a 3-atom Ru cluster on bare α-Al2O3(0001), lowest form found, unreacted with the surface by r2SCAN+rVV10 (remark: this method missed its lab check; the flat form isn't level) -> binding energy per atom against isolated adatoms (positive if bound) 1.70 eV, energy to detach one atom as an isolated adatom 2.71 eV, energy per atom relative to the bulk metal 3.12 eV, binding energy per atom against free atoms (positive if bound) 3.55 eV